First-principles data

compound & case & method & remark & minimum pseudocubic lattice parameter [Å] & bpc (apc ≤ bpc ≤ cpc) [Å] & longest pseudocubic lattice parameter [Å] \\
\hline
monoclinic (P21/c) Hf0.5Zr0.5O2 with In on 3.12% of the cation sites and Ta on 3.12% of the cation sites & stress-free, one quasi-random Hf15Zr15InTaO64 cell & DFT (PBEsol) & not checked against measurements & 5.110 & 5.192 & 5.282 \\
P42/nmc tetragonal Hf0.5Zr0.5O2 containing 25% germanium on the metal sites & fully relaxed Hf12Zr12Ge8O64 supercell, one special quasi-random structure & DFT-LDA & not checked against measurements; the tetragonal cell is distorted, and is tetragonal only on average; the atoms moved further after the cell was relaxed, which leaves some stress & 4.929 & 4.973 & 5.189 \\
antipolar Pbca phase of Hf0.5Zr0.5O2 with Ga substituted on 6.25% of the cation sites and 1.56% of the O sites vacant for charge compensation & Hf15Zr15Ga2O63 SQS supercell, one configuration, matched to the polar phase's (111) plane at +1% biaxial strain, own lowest-energy orientation & r²SCAN+rVV10 & not checked against measurements & 5.023 & 5.085 & 5.243 \\
monoclinic (P21/c) Hf0.5Zr0.5O2 with Y on 3.12% of the cation sites, Ga on 3.12% of the cation sites and compensating vacancies on 1.56% of the O sites & stress-free, one quasi-random Hf15Zr15YGaO63 cell & r2SCAN meta-GGA & not checked against measurements & 5.143 & 5.197 & 5.322 \\
Pbca-HfO2 (antipolar orthorhombic polymorph) & εxx = εyy = +1% referred to the polar phase's (001) plane, this phase's own lowest-energy orientation & r2SCAN meta-GGA & not checked against measurements & 4.970 & 5.080 & 5.299 \\
Y/Nb co-doped tetragonal HfO2 (P42/nmc) with 3.12% Y and 3.12% Nb on the cation sites & fully relaxed Hf30YNbO64 supercell, one special quasi-random structure & DFT (PBEsol) & not checked against measurements & 5.050 & 5.055 & 5.174 \\
ZrO2 (tetragonal, P42/nmc) with [Y] = 6.25% of cation sites, compensating [V_O] = 1.56% of O sites and the dopants filling consecutive cation planes normal to the FE-phase b axis one by one & Zr30Y2O63 supercell, cell shape and volume relaxed to zero stress & r²SCAN+rVV10 & - & 5.100 & 5.102 & 5.184 \\
strontium-doped HfO2, monoclinic P21/c polymorph, 3.12% cation-site substitution, 1.56% of O sites vacant as compensation & Hf31SrO63 SQS supercell, one configuration, matched to the polar phase's (111) plane at -1% biaxial strain, own lowest-energy orientation & DFT-LDA & not checked against measurements; the monoclinic phase is strongly distorted & 5.007 & 5.110 & 5.315 \\
non-polar orthorhombic (Pbcn) HfO2 with Ce on 12.5% of the cation sites & stress-free, one quasi-random Hf28Ce4O64 cell & DFT (PBEsol) & - & 4.990 & 5.221 & 5.670 \\
La-doped tetragonal (P42/nmc) ZrO2 with La on 12.5% of cation sites and compensating vacancies on 3.12% of O sites & Zr28La4O62 SQS supercell, one configuration, matched to the polar phase's (001) plane at -2% biaxial strain, own lowest-energy orientation & DFT-LDA & not checked against measurements & 4.992 & 5.099 & 5.181 \\
calcium-doped HfO2, monoclinic P21/c polymorph, 3.12% cation-site substitution, 1.56% of O sites vacant as compensation & Hf31CaO63 SQS supercell, one configuration, matched to the polar phase's (111) plane at +1% biaxial strain, own lowest-energy orientation & r²SCAN+rVV10 & not checked against measurements & 4.920 & 5.079 & 5.283 \\
P21/c HfO2 containing clusters of neighboring substitutional Ce atoms at an overall cation fraction of 12.5% & Hf28Ce4O64 supercell, cell shape and volume relaxed to zero stress & DFT (PBEsol) & - & 5.160 & 5.215 & 5.324 \\
Ge-doped antipolar orthorhombic Pbca ZrO2 with 6.25% of the cation sites occupied by Ge & Zr30Ge2O64 SQS supercell, one configuration, matched to the polar phase's (111) plane at -3% biaxial strain, own lowest-energy orientation & r²SCAN+rVV10 & not checked against measurements & 4.975 & 5.020 & 5.199 \\
P42/nmc tetragonal ZrO2 containing 9.38% germanium on the metal sites & fully relaxed Zr29Ge3O64 supercell, one special quasi-random structure & DFT (PBEsol) & not checked against measurements & 5.044 & 5.077 & 5.147 \\
antipolar Pbca Hf0.5Zr0.5O2 co-doped with 3.12% La and 3.12% Ga on the cation sublattice and charge-compensated by 1.56% vacancies on the O sublattice & fully relaxed Hf15Zr15LaGaO63 supercell, one special quasi-random structure & DFT (PBEsol) & not checked against measurements & 5.010 & 5.072 & 5.233 \\
Ce-doped antipolar orthorhombic Pbca HfO2 with 6.25% of the cation sites occupied by Ce & Hf30Ce2O64 SQS supercell, one configuration, matched to the polar phase's (001) plane at -2% biaxial strain, own lowest-energy orientation & DFT-LDA & not checked against measurements & 4.906 & 5.096 & 5.202 \\
monoclinic (P21/c) ZrO2 with Sc on 6.25% of the cation sites and compensating vacancies on 1.56% of the O sites & clamped to the polar phase's (111) plane at +3% biaxial strain, in its own lowest orientation, one quasi-random Zr30Sc2O63 cell & r2SCAN meta-GGA & not checked against measurements & 5.018 & 5.182 & 5.367 \\
Pbca-ZrO2 (antipolar orthorhombic polymorph) & εxx = εyy = 0% referred to the polar phase's (111) plane, this phase's own lowest-energy orientation & r2SCAN meta-GGA & not checked against measurements & 5.055 & 5.099 & 5.276 \\
lead-doped ZrO2, monoclinic P21/c polymorph, 9.38% cation-site substitution, 4.69% of O sites vacant as compensation & fully relaxed Zr29Pb3O61 supercell, one special quasi-random structure & HSE06 hybrid DFT & not checked against measurements & 5.125 & 5.253 & 5.342 \\
O-deficient Al-doped monoclinic Hf0.5Zr0.5O2 (P21/c), 6.25% of cations replaced by Al, 1.56% of O sites vacant to balance the dopant and 1.56% more vacant and uncompensated & fully relaxed Hf15Zr15Al2O62 supercell, one special quasi-random structure & HSE06 hybrid DFT & not checked against measurements & 5.125 & 5.149 & 5.300 \\
Fe-doped tetragonal (P42/nmc) ZrO2 with Fe on 18.8% of cation sites and compensating vacancies on 4.69% of O sites & fully relaxed Zr26Fe6O61 supercell, one special quasi-random structure & DFT-LDA & not checked against measurements; the tetragonal cell is distorted, and is tetragonal only on average; an electronic state is unsure & 5.000 & 5.021 & 5.085 \\
Sr-doped tetragonal (P42/nmc) ZrO2 with Sr on 3.12% of cation sites and compensating vacancies on 1.56% of O sites & Zr31SrO63 SQS supercell, one configuration, matched to the polar phase's (001) plane at -1% biaxial strain, own lowest-energy orientation & r2SCAN meta-GGA & not checked against measurements & 5.027 & 5.133 & 5.244 \\
tetragonal HfO2 (P42/nmc) with cation sites 6.25% occupied by Mo and 3.12% vacant as charge compensation & fully relaxed Hf29Mo2O64 supercell, one special quasi-random structure & DFT (PBEsol) & not checked against measurements; the tetragonal cell is distorted, and is tetragonal only on average & 5.044 & 5.068 & 5.192 \\
Ca-doped tetragonal (P42/nmc) Hf0.5Zr0.5O2 with Ca on 6.25% of cation sites and compensating vacancies on 3.12% of O sites & Hf15Zr15Ca2O62 SQS supercell, one configuration, matched to the polar phase's (001) plane at -2% biaxial strain, own lowest-energy orientation & DFT (PBEsol) & not checked against measurements; the tetragonal cell is distorted, and is tetragonal only on average & 4.939 & 5.144 & 5.182 \\